monoclinic hafnium oxide, complex of a carbon substitutional on oxygen and a magnesium substitutional on hafnium, q = -1, S = 1/2, 3-fold coordinated O site with a mean Hf–O distance of 2.08 Å, approximate C1 symmetry | r²SCAN on HSE06 geometries (remark: this charge is never the stable one) | N↑ − N↓ summed over all C atoms: 0.65 electrons | N↑ − N↓ summed over all Hf atoms: 0.10 electrons | N↑ − N↓ summed over all Mg atoms: 0.01 electrons | N↑ − N↓ summed over all O atoms: 0.25 electrons